First-principles data

CuNaK₂F₆ elpasolite
functional: r²SCAN
unit-cell parameter a: 8.187 Å
crystallographic density Dx: 3.373 g/cm3
average nearest-neighbour interatomic distance: 2.122 Å
experimental value: a = 8.203 Å (cubic elpasolite)

CaNi2Ge2 (I4/mmm)
functional: r²SCAN
unit-cell parameter a: 4.048 Å
unit-cell edge length c: 9.984 Å
crystallographic density Dx: 6.146 g/cm3
average nearest-neighbour interatomic distance: 2.503 Å

HfTeSe (No. 12), +1.5% biaxial strain in the (100) plane
functional: r2SCAN+D3(BJ)
unit-cell parameter a: 14.47 Å
lattice parameter b: 3.929 Å
unit-cell edge length c: 6.781 Å
crystallographic density Dx: 7.366 g/cm3
average nearest-neighbour interatomic distance: 2.748 Å
shortest bond length from Te to its first coordination sphere: 2.902 Å

GaIn₃P₃As (No. 160)
functional: r²SCAN
unit-cell parameter a: 4.131 Å
unit-cell edge length c: 40.65 Å
crystallographic density Dx: 4.827 g/cm3
average nearest-neighbour interatomic distance: 2.497 Å